Computed values

| compound | space group | case | experiment | theory | remark | result |
|---|---|---|---|---|---|---|
| CsCl-type CsI | Pm-3m | (110) surface, 16.5 Å film | CsI (B2 (CsCl type), Pm-3m): band gap = 6.4 eV (at zero pressure) | DFT-PBEsol | - | theoretical Eg 3.3 eV |
| ordered In0.5Ga0.5Se | - | neutral selenium vacancy (next to 3 Ga) in a sheet, 48-atom supercell | - | DFT-PBEsol | - | conduction band minimum below the vacuum level 4.2 eV |
| Ba2ZrSnO6 | P4/mmm, #123 | - | - | rigid-ion Morse (force field) | - | mean atomic volume 14 Å³ per atom |
| Pt4SSe7 | Pm | sheet, 1 layer | - | DFT-PBEsol | doubtful | E_vac − E_VBM 5.7 eV |
| GeSi3O8 | C2/m | neutral Si vacancy (site 1 of 2), 36-atom cell, from the pure elements | - | DFT-PBEsol | - | defect formation energy 14.5 eV |
| In2Ga3AlSb6 | Cm, #8 | - | - | MACE-MPA-0+D3(BJ) (machine-learned potential) | - | mean atomic volume 31 Å³ per atom |
| RuNiAl2 | P4/mmm, #123 | neutral ruthenium vacancy, 32-atom supercell, referenced to the pure elements | - | DFT-PBE | doubtful: it includes the strain energy of another functional's geometry | defect formation energy 1.8 eV |
| Ti3VO8 | P1, #1 | neutral vanadium self-interstitial, 36-atom supercell | - | DFT-PBEsol | doubtful | max. atomic spin moment ms 1.621 Bohr magnetons |
| alpha-MgCl2 | R-3m | sheet, 3 layers | - | PBE+D3(BJ) | - | hole eff. mass (directional harmonic avg.) 5.915 m_e |
| ordered Bi2Se2.5Te0.5 | C2/m, #12 | sheet, 1L nanosheet | - | DFT (LDA) | - | E_vac − E_VBM 6.1 eV |
| CoBi | P6_3/mmc, #194 | neutral bismuth vacancy, cobalt-rich, 32 atoms/cell | - | DFT-r2SCAN | - | defect formation energy 3.5 eV |
| PbSiGe18 | Pm | - | - | DFT-r2SCAN | doubtful: it includes the strain energy of another functional's geometry | mixing enthalpy with respect to R3m SiGe9 and R3m PbGe9 0.108 meV atom⁻¹ |
| Sb2SeTe2 | - | sheet | - | TPSS | - | theoretical widest gap in the density of states around EF 0.837 eV; theoretical HOMO-LUMO gap 0.837 eV |
| Cd3SSe2 | Imm2, #44 | (010) surface plane, 12.7 Å thick film | - | DFT-r2SCAN | doubtful: it includes the strain energy of another functional's geometry | surface formation energy 0.4 J/m² |
| TaMoN2 | P3m1 | - | - | r2SCAN+rVV10 | - | density of states N(E) averaged over approximately EF ± 0.4 eV 0.298 states/eV per atom |
| CdPb | P-6m2, #187 | - | - | DFT-PBEsol | - | density of states N(E) averaged over approximately EF ± 0.2 eV 0.453 states/eV per atom |